Calculated properties

splitting of the silicon model compound SiF₃-SiH₃ at the Si-Si bond by the OH⁻ anion in water, 3 further explicit waters, etchant at 1 mol/L, associative path by DLPNO-CCSD(T)/CBS//B3LYP-D4 plus ωB97M-V/SMD solvation (remark: this method missed its lab check; in ωB97M-V/SMD it lies below a neighboring minimum, so is no barrier from that side) → Gibbs free energy of TS2 (2 H transfers) relative to the separated reactants at 25 °C 26.5 kJ mol⁻¹
Si–N bond-breaking reaction between HF and Si(NH₂)₃-NHSiH₃ (silicon nitride in the cluster approximation) under aqueous conditions, 3 further explicit waters, etchant at 1 mol/L, associative path by ωB97M-V/SMD//B3LYP-D4 (remark: this method missed its lab check; in ωB97M-V/SMD it lies below a neighboring minimum, so is no barrier from that side) → ΔG of TS2 vs. separated reactants (H transfer, 25 °C) 4.6 kJ mol⁻¹, relative Gibbs energy of TS4 (Si-N bond breaking, 25 °C, separated reactants set to zero) -8.0 kJ mol⁻¹